{"formula": "AlInPd2", "sg": "Fm-3m", "xc": "r2SCAN meta-GGA", "formation energy [eV/atom]": -0.67}
{"formula": "palladium diantimonide (PdSb2)", "sg": "Pnnm", "xc": "optB86b-vdW", "formation energy [eV/atom]": -0.32}